DFT results

Calculations on RhCoAl2 (P4/mmm, #123) (ordering with P4/mmm symmetry, 33% of pairs unlike) with PET-OMat-S (machine-learned potential) yield an average volume per atom of 12.6 Å³ per atom.

With r²SCAN, we obtain for SrCa4Bi2O2 (Pmm2, #25) a calculated band gap Eg of 0.89 eV.

With r²SCAN+D3(BJ), we obtain for C5H7Br2N5 (Pnma, #62) (lattice fixed to that of C5H7Cl2N5) an effective mass of electrons of 2.31 m_e.

With r²SCAN, we obtain for B6As5Sb (Cm, #8) (-2% (001) biaxial strain) an average volume per atom of 14.0 Å³ per atom.